DFT results

Sn at the coincidence boundary between Cu (111) and 3C-SiC (-1-1-1) terminated by C, optimal segregation site, A = 0.72 nm² per solute, coincidence lattice of 13:9 surface meshes, azimuthal rotation 13.9°, SiC strained by -1.4% and -1.4%
functional: DFT (r2SCAN)
remark: an idealized interface, with no sites tried inside the SiC
shortest Sn–C interatomic distance involving the solute: 2.14 Å
shortest Sn–Cu interatomic distance involving the solute: 2.59 Å
q_Bader of the Sn solute: 0.61 e
Hirshfeld magnetic moment of the Sn solute: 0.00 Bohr magnetons
volume of the Voronoi polyhedron around the Sn solute: 12.6 Å^3